Computed values

## gas-phase reaction Pt(MeCp)Me3 + H2O → PtMe3(OH) + MeCpH
transition-state theory on r2SCAN-D4//PBE0-D3(BJ) results
remark: not checked against measurements; the saddle lies below the separated products; a structure keeps a stray imaginary mode; the barrier from the reactants' complex may be much higher
log10 of the pseudo-first-order rate constant in s⁻¹ at 100 Pa of co-reactant and 200 °C: -7.0
log10 of the pseudo-first-order rate constant in s⁻¹ at 100 Pa of co-reactant and 300 °C: -4.3
log10 of the pseudo-first-order rate constant in s⁻¹ at 100 Pa of co-reactant and 400 °C: -3.3

## gas-phase reaction Ta(OtBu)5 + NH3 → Ta(NH2)(OtBu)4 + tBuOH
transition-state theory on ωB97M-V//PBE0-D3(BJ) results
remark: not checked against measurements; the saddle lies below the separated products; the barrier from the reactants' complex may be much higher
log10 of the pseudo-first-order rate constant in s⁻¹ at 100 Pa of co-reactant and 200 °C: -0.5
log10 of the pseudo-first-order rate constant in s⁻¹ at 100 Pa of co-reactant and 300 °C: -0.1
log10 of the pseudo-first-order rate constant in s⁻¹ at 100 Pa of co-reactant and 400 °C: 0.2

## gas-phase reaction Sn(OtBu)4 + H2S → Sn(OtBu)3(SH) + tBuOH
transition-state theory on ωB97M-V//PBE0-D3(BJ) results
remark: not checked against measurements; the barrier from the reactants' complex may be much higher
log10 of the pseudo-first-order rate constant in s⁻¹ at 100 Pa of co-reactant and 200 °C: -1.7
log10 of the pseudo-first-order rate constant in s⁻¹ at 100 Pa of co-reactant and 300 °C: -1.0
log10 of the pseudo-first-order rate constant in s⁻¹ at 100 Pa of co-reactant and 400 °C: -0.5

## the gas-phase reaction Y(NMe2)3 + NH3 → Y(NH2)(NMe2)2 + HNMe2
transition-state theory on ωB97M-V//PBE0-D3(BJ) results
remark: not checked against measurements; the saddle lies below the separated products; the reactants first form a complex; the barrier from the reactants' complex may be much higher
log10 of the pseudo-first-order rate constant in s⁻¹ at 100 Pa of co-reactant and 400 °C: 6.6

## gas-phase reaction V(OtBu)4 + H2O → V(OH)(OtBu)3 + tBuOH
transition-state theory on ωB97M-V//PBE0-D3(BJ) results
remark: not checked against measurements; the barrier from the reactants' complex may be much higher
log10 of the pseudo-first-order rate constant in s⁻¹ at 100 Pa of co-reactant and 200 °C: -3.3
log10 of the pseudo-first-order rate constant in s⁻¹ at 100 Pa of co-reactant and 300 °C: -2.4
log10 of the pseudo-first-order rate constant in s⁻¹ at 100 Pa of co-reactant and 400 °C: -1.7

## the gas-phase reaction SiH3(NsBu2) + NH3 → SiH2(NH2)(NsBu2) + H2
transition-state theory on ωB97M(2)//PBE0-D3(BJ) results
remark: not checked against measurements; the barrier from the reactants' complex may be much higher
log10 of the pseudo-first-order rate constant in s⁻¹ at 100 Pa of co-reactant and 200 °C: -16.1
log10 of the pseudo-first-order rate constant in s⁻¹ at 100 Pa of co-reactant and 300 °C: -13.0
log10 of the pseudo-first-order rate constant in s⁻¹ at 100 Pa of co-reactant and 400 °C: -10.8

## gas-phase reaction PdCp(allyl) + NH3 → Pd(allyl)(NH2) + CpH
transition-state theory on CCSD(T)//PBE0-D3(BJ) results
remark: not checked against measurements; the saddle lies below the separated products; the barrier from the reactants' complex may be much higher
log10 of the pseudo-first-order rate constant in s⁻¹ at 100 Pa of co-reactant and 200 °C: -8.0
log10 of the pseudo-first-order rate constant in s⁻¹ at 100 Pa of co-reactant and 300 °C: -6.2
log10 of the pseudo-first-order rate constant in s⁻¹ at 100 Pa of co-reactant and 400 °C: -4.9

## the gas-phase reaction B(OiPr)3 + H2S → B(OiPr)2(SH) + iPrOH
transition-state theory on ωB97M(2)//PBE0-D3(BJ) results
remark: not checked against measurements; the barrier from the reactants' complex may be much higher
log10 of the pseudo-first-order rate constant in s⁻¹ at 100 Pa of co-reactant and 200 °C: -11.1
log10 of the pseudo-first-order rate constant in s⁻¹ at 100 Pa of co-reactant and 300 °C: -8.8
log10 of the pseudo-first-order rate constant in s⁻¹ at 100 Pa of co-reactant and 400 °C: -7.1

## the gas-phase reaction LaCp3 + H2O → LaCp2(OH) + CpH
transition-state theory on PBE0-D3(BJ) results
remark: not checked against measurements; the saddle lies below the separated products; the barrier from the reactants' complex may be much higher
log10 of the pseudo-first-order rate constant in s⁻¹ at 100 Pa of co-reactant and 200 °C: -0.1
log10 of the pseudo-first-order rate constant in s⁻¹ at 100 Pa of co-reactant and 300 °C: 0.5
log10 of the pseudo-first-order rate constant in s⁻¹ at 100 Pa of co-reactant and 400 °C: 0.9

## gas-phase reaction SnMe(NMe2)3 + NH3 → Sn(NH2)(NMe2)3 + CH4
transition-state theory on ωB97M(2)//PBE0-D3(BJ) results
remark: not checked against measurements; the barrier from the reactants' complex may be much higher
log10 of the pseudo-first-order rate constant in s⁻¹ at 100 Pa of co-reactant and 200 °C: -16.7
log10 of the pseudo-first-order rate constant in s⁻¹ at 100 Pa of co-reactant and 300 °C: -13.3
log10 of the pseudo-first-order rate constant in s⁻¹ at 100 Pa of co-reactant and 400 °C: -10.9

## the gas-phase reaction SiPh(OMe)3 + NH3 → SiPh(NH2)(OMe)2 + MeOH
transition-state theory on ωB97M(2)//PBE0-D3(BJ) results
remark: not checked against measurements; the barrier from the reactants' complex may be much higher
log10 of the pseudo-first-order rate constant in s⁻¹ at 100 Pa of co-reactant and 200 °C: -12.6
log10 of the pseudo-first-order rate constant in s⁻¹ at 100 Pa of co-reactant and 300 °C: -10.1
log10 of the pseudo-first-order rate constant in s⁻¹ at 100 Pa of co-reactant and 400 °C: -8.3

## the gas-phase reaction MoF6 + H2O → MoF5(OH) + HF
transition-state theory on PBE0-D3(BJ) results
remark: not checked against measurements; the barrier from the reactants' complex may be much higher
log10 of the pseudo-first-order rate constant in s⁻¹ at 100 Pa of co-reactant and 200 °C: -4.2
log10 of the pseudo-first-order rate constant in s⁻¹ at 100 Pa of co-reactant and 300 °C: -3.0
log10 of the pseudo-first-order rate constant in s⁻¹ at 100 Pa of co-reactant and 400 °C: -2.1

## gas-phase reaction La(OiPr)3 + NH3 → La(NH2)(OiPr)2 + iPrOH
transition-state theory on r2SCAN-D4//PBE0-D3(BJ) results
remark: not checked against measurements; the saddle lies below the separated products; the reactants first form a complex; the barrier from the reactants' complex may be much higher
log10 of the pseudo-first-order rate constant in s⁻¹ at 100 Pa of co-reactant and 200 °C: -1.1
log10 of the pseudo-first-order rate constant in s⁻¹ at 100 Pa of co-reactant and 300 °C: 0.7
log10 of the pseudo-first-order rate constant in s⁻¹ at 100 Pa of co-reactant and 400 °C: 2.0

## gas-phase reaction WMe6 + H2O → WMe5(OH) + CH4
transition-state theory on ωB97M(2)//PBE0-D3(BJ) results
remark: not checked against measurements; the barrier from the reactants' complex may be much higher
log10 of the pseudo-first-order rate constant in s⁻¹ at 100 Pa of co-reactant and 200 °C: -2.9
log10 of the pseudo-first-order rate constant in s⁻¹ at 100 Pa of co-reactant and 300 °C: -2.0
log10 of the pseudo-first-order rate constant in s⁻¹ at 100 Pa of co-reactant and 400 °C: -1.4

## gas-phase reaction SiH3(NMe2) + NH3 → SiH2(NH2)(NMe2) + H2
transition-state theory on PBE0-D3(BJ) results
remark: not checked against measurements; the barrier from the reactants' complex may be much higher
log10 of the pseudo-first-order rate constant in s⁻¹ at 100 Pa of co-reactant and 200 °C: -12.6
log10 of the pseudo-first-order rate constant in s⁻¹ at 100 Pa of co-reactant and 300 °C: -10.1
log10 of the pseudo-first-order rate constant in s⁻¹ at 100 Pa of co-reactant and 400 °C: -8.2

## gas-phase reaction Zn(OtBu)2 + H2O → Zn(OH)(OtBu) + tBuOH
transition-state theory on r2SCAN-D4//PBE0-D3(BJ) results
remark: not checked against measurements; the saddle lies below the separated products; the reactants first form a complex; the barrier from the reactants' complex may be much higher
log10 of the pseudo-first-order rate constant in s⁻¹ at 100 Pa of co-reactant and 200 °C: 5.0
log10 of the pseudo-first-order rate constant in s⁻¹ at 100 Pa of co-reactant and 300 °C: 4.4
log10 of the pseudo-first-order rate constant in s⁻¹ at 100 Pa of co-reactant and 400 °C: 4.1

## the gas-phase reaction Zr(NEtMe)4 + NH3 → Zr(NH2)(NEtMe)3 + HNEtMe
transition-state theory on ωB97M(2)//PBE0-D3(BJ) results
remark: not checked against measurements; the barrier from the reactants' complex may be much higher
log10 of the pseudo-first-order rate constant in s⁻¹ at 100 Pa of co-reactant and 200 °C: -0.4
log10 of the pseudo-first-order rate constant in s⁻¹ at 100 Pa of co-reactant and 300 °C: 0.0
log10 of the pseudo-first-order rate constant in s⁻¹ at 100 Pa of co-reactant and 400 °C: 0.3

## gas-phase reaction Rh(acac)3 + NH3 → Rh(NH2)(acac)2 + Hacac, acac: acetylacetonato
transition-state theory on ωB97M(2)//PBE0-D3(BJ) results
remark: not checked against measurements; the saddle lies below the separated products; a lower saddle may have been missed; the barrier from the reactants' complex may be much higher
log10 of the pseudo-first-order rate constant in s⁻¹ at 100 Pa of co-reactant and 200 °C: -9.3
log10 of the pseudo-first-order rate constant in s⁻¹ at 100 Pa of co-reactant and 300 °C: -7.1
log10 of the pseudo-first-order rate constant in s⁻¹ at 100 Pa of co-reactant and 400 °C: -5.5

## gas-phase reaction PtMe2(cod) + HF → PtMeF(cod) + CH4, cod: 1,5-cyclooctadiene
transition-state theory on PBE0-D3(BJ) results
remark: not checked against measurements; the barrier from the reactants' complex may be much higher
log10 of the pseudo-first-order rate constant in s⁻¹ at 100 Pa of co-reactant and 200 °C: -6.0
log10 of the pseudo-first-order rate constant in s⁻¹ at 100 Pa of co-reactant and 300 °C: -4.5
log10 of the pseudo-first-order rate constant in s⁻¹ at 100 Pa of co-reactant and 400 °C: -3.4

## gas-phase reaction Te(tBu)2 + HF → Te(tBu)F + isobutane
transition-state theory on ωB97M(2)//PBE0-D3(BJ) results
remark: not checked against measurements; the barrier from the reactants' complex may be much higher
log10 of the pseudo-first-order rate constant in s⁻¹ at 100 Pa of co-reactant and 200 °C: -19.7
log10 of the pseudo-first-order rate constant in s⁻¹ at 100 Pa of co-reactant and 300 °C: -15.7
log10 of the pseudo-first-order rate constant in s⁻¹ at 100 Pa of co-reactant and 400 °C: -12.9

## gas-phase reaction Sb(NMe2)3 + HF → SbF(NMe2)2 + HNMe2
transition-state theory on PBE0-D3(BJ) results
remark: not checked against measurements; the reactants first form a complex; the barrier from the reactants' complex may be much higher; at the collision or kT/h limit
log10 of the pseudo-first-order rate constant in s⁻¹ at 100 Pa of co-reactant and 200 °C: 6.9

## gas-phase reaction Ca(Me-amd)2 + H2O → Ca(OH)(Me-amd) + HMe-amd, Me-amd: N,N'-dimethylacetamidinato
transition-state theory on ωB97M-V//PBE0-D3(BJ) results
remark: not checked against measurements; the saddle lies below the separated products; the reactants first form a complex; the barrier from the reactants' complex may be much higher
log10 of the pseudo-first-order rate constant in s⁻¹ at 100 Pa of co-reactant and 200 °C: 5.2
log10 of the pseudo-first-order rate constant in s⁻¹ at 100 Pa of co-reactant and 300 °C: 5.9
log10 of the pseudo-first-order rate constant in s⁻¹ at 100 Pa of co-reactant and 400 °C: 6.4

## the gas-phase reaction Ga(NEt2)3 + H2O → Ga(NEt2)2(OH) + HNEt2
transition-state theory on PBE0-D3(BJ) results
remark: not checked against measurements; the saddle lies below the separated products; the reactants first form a complex; the barrier from the reactants' complex may be much higher
log10 of the pseudo-first-order rate constant in s⁻¹ at 100 Pa of co-reactant and 200 °C: 4.8
log10 of the pseudo-first-order rate constant in s⁻¹ at 100 Pa of co-reactant and 300 °C: 4.2
log10 of the pseudo-first-order rate constant in s⁻¹ at 100 Pa of co-reactant and 400 °C: 3.9

## gas-phase reaction SiHMe3 + NH3 → SiMe3(NH2) + H2
transition-state theory on PBE0-D3(BJ) results
remark: not checked against measurements; the barrier from the reactants' complex may be much higher
log10 of the pseudo-first-order rate constant in s⁻¹ at 100 Pa of co-reactant and 200 °C: -15.4
log10 of the pseudo-first-order rate constant in s⁻¹ at 100 Pa of co-reactant and 300 °C: -12.2
log10 of the pseudo-first-order rate constant in s⁻¹ at 100 Pa of co-reactant and 400 °C: -10.0

## gas-phase reaction GeF4 + H2S → GeF3(SH) + HF
transition-state theory on CCSD(T)//PBE0-D3(BJ) results
remark: not checked against measurements; the barrier from the reactants' complex may be much higher
log10 of the pseudo-first-order rate constant in s⁻¹ at 100 Pa of co-reactant and 200 °C: -7.9
log10 of the pseudo-first-order rate constant in s⁻¹ at 100 Pa of co-reactant and 300 °C: -5.9
log10 of the pseudo-first-order rate constant in s⁻¹ at 100 Pa of co-reactant and 400 °C: -4.6

## gas-phase reaction Rh(MeCp)(C2H4)2 + NH3 → Rh(NH2)(C2H4)2 + MeCpH
transition-state theory on ωB97M(2)//PBE0-D3(BJ) results
remark: not checked against measurements; the saddle lies below the separated products; the barrier from the reactants' complex may be much higher
log10 of the pseudo-first-order rate constant in s⁻¹ at 100 Pa of co-reactant and 200 °C: -17.9
log10 of the pseudo-first-order rate constant in s⁻¹ at 100 Pa of co-reactant and 300 °C: -14.4
log10 of the pseudo-first-order rate constant in s⁻¹ at 100 Pa of co-reactant and 400 °C: -12.0

## gas-phase reaction Ba(Me-amd)2 + H2O → Ba(OH)(Me-amd) + HMe-amd, Me-amd: N,N'-dimethylacetamidinato
transition-state theory on PBE0-D3(BJ) results
remark: not checked against measurements; the saddle lies below the separated products; the reactants first form a complex; the barrier from the reactants' complex may be much higher; at the collision or kT/h limit
log10 of the pseudo-first-order rate constant in s⁻¹ at 100 Pa of co-reactant and 200 °C: 7.0

## the gas-phase reaction Se(SiMe3)2 + H2O → Se(SiMe3)(OH) + SiHMe3
transition-state theory on CCSD(T)//PBE0-D3(BJ) results
remark: not checked against measurements; the barrier from the reactants' complex may be much higher
log10 of the pseudo-first-order rate constant in s⁻¹ at 100 Pa of co-reactant and 200 °C: -41.1
log10 of the pseudo-first-order rate constant in s⁻¹ at 100 Pa of co-reactant and 300 °C: -33.4
log10 of the pseudo-first-order rate constant in s⁻¹ at 100 Pa of co-reactant and 400 °C: -27.9

## the gas-phase reaction NbF5 + SiH4 → NbHF4 + SiH3F
transition-state theory on r2SCAN-D4//PBE0-D3(BJ) results
remark: not checked against measurements
log10 of the pseudo-first-order rate constant in s⁻¹ at 100 Pa of co-reactant and 200 °C: -5.0
log10 of the pseudo-first-order rate constant in s⁻¹ at 100 Pa of co-reactant and 300 °C: -3.6
log10 of the pseudo-first-order rate constant in s⁻¹ at 100 Pa of co-reactant and 400 °C: -2.6

## gas-phase reaction Ga(OMe)3 + NH3 → Ga(NH2)(OMe)2 + MeOH
transition-state theory on ωB97M(2)//PBE0-D3(BJ) results
remark: not checked against measurements; the saddle lies below the separated products; the reactants first form a complex; the barrier from the reactants' complex may be much higher
log10 of the pseudo-first-order rate constant in s⁻¹ at 100 Pa of co-reactant and 200 °C: 4.4
log10 of the pseudo-first-order rate constant in s⁻¹ at 100 Pa of co-reactant and 300 °C: 4.0
log10 of the pseudo-first-order rate constant in s⁻¹ at 100 Pa of co-reactant and 400 °C: 3.8

## gas-phase reaction Si(NMe2)4 + H2O → Si(NMe2)3(OH) + HNMe2
transition-state theory on CCSD(T)//PBE0-D3(BJ) results
remark: not checked against measurements; the barrier from the reactants' complex may be much higher
log10 of the pseudo-first-order rate constant in s⁻¹ at 100 Pa of co-reactant and 200 °C: -9.8
log10 of the pseudo-first-order rate constant in s⁻¹ at 100 Pa of co-reactant and 300 °C: -7.7
log10 of the pseudo-first-order rate constant in s⁻¹ at 100 Pa of co-reactant and 400 °C: -6.2

## gas-phase reaction Zn(OiPr)2 + HF → ZnF(OiPr) + iPrOH
transition-state theory on r2SCAN-D4//PBE0-D3(BJ) results
remark: not checked against measurements; the saddle lies below the separated products; the reactants first form a complex; the barrier from the reactants' complex may be much higher; at the collision or kT/h limit
log10 of the pseudo-first-order rate constant in s⁻¹ at 100 Pa of co-reactant and 300 °C: 6.9
log10 of the pseudo-first-order rate constant in s⁻¹ at 100 Pa of co-reactant and 400 °C: 6.9